Simulation summary

When an O atom (bonded to 1 In, 1 Ga and 1 Zn at 1.80 to 2.13 Å) in low-density amorphous InGaZnO4 (4.75 g/cm³) (sample 7, generated by quenching, no defect introduced) is calculated with r²SCAN (remark: such values missed their lab check; a learned potential made the glass), the oxygen-17 quadrupolar coupling C_Q is -4.92 MHz and the EFG tensor asymmetry is 0.84.
We ran r2SCAN+rVV10 on tricarbonyl(1,3-cyclohexadiene)ruthenium adsorbed on a full inhibitor layer of butylphosphonic acid (bound by BuPO3H2 + OH* → PC4H10O3* + H2O; 0.7 per nm²) on methyl-functionalized amorphous SiO2 (model of SiOCH) with 2.8 Si-CH3/nm² and 1.4 OH/nm² (cell footprint 1.45 nm²) (remark: not checked against measurements; one patch of a glass that a learned potential made; the slab may have a lower form) and found that its non-dissociative adsorption energy (negative if bound) is -0.68 eV.
When an F atom (in F5Mo; bonded to Mo, and to Hf of the surface; one of 2 alike) of reacted MoF6 (split into F5Mo (on Hf and O) and F (on Hf)) on clean monoclinic HfO2(-111) surface (adsorbed at a surface density of 0.76 × 10¹⁴ per cm²) is calculated with r2SCAN+rVV10 (remark: other products may be lower), the F-Mo bond distance is 2.06 Å, the F(adsorbate)-Hf(surface) bond distance is 2.09 Å and the z − z(top heavy atom of the adsorbate-free surface) is 1.1 Å.
When a free-standing 0.41 nm thick (11-20) film of Ru in P63/mmc (3 atomic layers, 300 K, current along [1-100]) is calculated with PBEsol on rescaled r2SCAN geometries (remark: not checked against measurements; functionals differ widely on its moments), the ballistic conductance per unit width G/W is 5.52 G₀/nm, the ballistic conductance per unit cross-sectional area is 1.06 ×10¹⁵ S/m², the bulk-normalized ballistic conductance per area is 0.747 and the CRTA conductivity divided by the bulk value at identical τ is 0.362.
When the etch step (*Si)2(*SiCl)Si• + CF3I(g) → (*Si)2(*SiCl)SiI + CF3(g) (the dangling bond taking I from CF3I) on Cl-Si(100) surface (2×1, 1 Cl on each dimer atom) (computational cell spanning 1.18 nm² in the surface plane) is calculated with HSE06-D3(BJ)//r2SCAN+rVV10 (remark: its k-points omit Γ, so the gap may be too wide), the calculated electronic band gap of the thin slab prior to the step, with surface states included is 1.48 eV, the highest occupied level of the slab relative to the vacuum level before reaction is -6.30 eV, the LUMO level of the slab before the etch step (E_vac = 0) is -4.83 eV, the calculated electronic band gap of the thin slab model at the end of the step, including surface states, with any evolved gas removed is 1.95 eV, the slab HOMO energy vs. vacuum after reaction, with any gas-phase product removed is -6.46 eV and the lowest unoccupied energy level of the slab relative to vacuum after the reaction step and removal of any gaseous product is -4.51 eV.